Calculated properties

* Cu3Au-type TiIr3: MS-PBEl DOS within ~0.4 eV of EF 0.706 states/eV per atom
* Sn2Si5Ge7 (space group I-4m2), As substituting for Ge (site 1 of 4), 1 in 14: MACE-MPA-0 (machine-learned potential) ΔE_sub 0.2 eV
* ScTiO (space group #129): PBEsol elastic tensor component C33 231.8 GPa, elastic tensor component C44 102.3 GPa, Voigt-Reuss-Hill Poisson ratio ν_VRH 0.272, isotropic aggregate VP 7.641 km/s, speed of sound (shear waves, polycrystal) 4.278 km/s, θD from the mean sound velocity 603.7 K
* ZrTi5C6 (space group #164), B_C (site 1 of 3), 1 in every 24 substituted: r2SCAN a-axis lattice constant 3.117 Å, cell parameter along the c axis 15.23 Å, average nearest-neighbor distance at the 6-coordinate dopant site 2.276 Å, relative change in volume per atom 0.446 %
* PdAuSb4 (space group #123): HSE06 calculated electronic band gap 0.0 eV
* Hf3Zr3IrSb2 (space group #157), Mn_Zr, 1 in every 9 substituted: r²SCAN+rVV10 DOS within ~0.4 eV of EF 0.693 states/eV per atom, spin polarisation near the Fermi level 5.41 %, M_tot per cell 3.453 Bohr magnetons, maximum site-projected spin moment 4.244 Bohr magnetons
* MnFe4Co6Ge (space group #44): r2SCAN DOS within ~0.4 eV of EF 0.232 states/eV per atom, spin polarisation near the Fermi level 39.53 %, maximum site-projected spin moment 3.495 Bohr magnetons, Mn5Co6Ge–Fe5Co6Ge mixing energy (Immm endmembers as reference) -19.47 meV atom⁻¹
* Ni2AsSe2 (space group P63/mmc): r²SCAN+D3(BJ) DOS within ~0.2 eV of EF 0.450 states/eV per atom
* Pd2B(010) slab (space group #58), 10.2 Å thick film: HSEsol (remark: doubtful: it includes the strain energy of another functional's geometry) surface energy 1.8 J/m²
* trirutile ZnTa2O6(001) slab, 9.2 Å thick film: AM05 electron affinity χ 4.7 eV
* Ti3MoRuCo (space group P4mm): HSEsol DOS within ~0.4 eV of EF 0.547 states/eV per atom
* MgZn2Al2 (space group I4/mmm), (100) surface, 11.6 Å film: LDA (remark: doubtful) DOS within ~0.2 eV of EF 0.411 states/eV per atom
* ordered AlP0.125As0.375Sb0.5 (space group #6), Zn_Al (site 7 of 8), 1 in every 16 substituted: HSE06 (remark: doubtful) ΔE_sub 0.8 eV
* W3Mo3Al2 (space group R32), neutral Al-on-Mo antisite, 32-atom cell: OFR2 DOS within ~0.4 eV of EF 0.453 states/eV per atom
* Mn2Ge (space group #139): HSE06 calculated electronic band gap 0.0 eV
* two-layer pseudowollastonite (CaSiO3) (space group #15), In_Ca (site 2 of 2), 1 in every 6 substituted: HSE06 calculated largest energy gap near the Fermi level 2.840 eV, calculated energy gap between occupied and unoccupied states 1.439 eV, M_tot per cell 1 Bohr magnetons
* Rh5NiIn6(001) slab (space group #10), 13.7 Å thick film: HSE06 calculated electronic band gap 0.0 eV
* GaS (space group #166), Ru_Ga, 1 in every 14 substituted: rVV10 M_tot per cell 1 Bohr magnetons, maximum site-projected spin moment 0.532 Bohr magnetons
* Nb2WAlC2 (space group P63mc), Sn substituting for Al, 1 in 8: r2SCAN DOS within ~0.4 eV of EF 0.409 states/eV per atom
* Cu2O (space group Pn-3m), (311) surface, 7.6 Å film: r²SCAN+D4 IP 5.3 eV; vs measured: Cu2O (Pn-3m): ionisation energy 5.15 eV (photoemission threshold)
* MgCdZnS3 (space group #44): PET-OMat-S+D3(BJ) (machine-learned potential) formation enthalpy -1.0 eV per atom
* Zr6MnSi2 (space group #189): LDA (remark: doubtful: it includes the strain energy of another functional's geometry) formation enthalpy -0.5 eV per atom
* rock-salt YS(001) slab, 13.6 Å thick film: r²SCAN+SOC DOS within ~0.2 eV of EF 0.385 states/eV per atom
* Hf2MoGa5 (space group #139), neutral V_Ga (next to 8 Ga and 4 Hf), 32-atom supercell, referenced to the pure elements: r2SCAN E_f 0.2 eV